Computed values

Calculations on zinc-blende Si0.5Ge0.5 with PET-OMat-S (machine-learned potential) yield a shear modulus (Hill average) of 53.24 GPa, a Young's modulus (Hill average) of 128.3 GPa, an energy relative to the Pm structure of -0.99 meV/atom, a Poisson's ratio (Hill average) of 0.205, a Vickers hardness (empirical estimate) of 8.039 GPa and a longitudinal speed of sound in a polycrystal of 6.135 km/s.
With DFT (PBEsol), we obtain for CdMnTe2 (P4/mmm) (remark: not the ground state) a net magnetic moment of 1.2 μB/atom.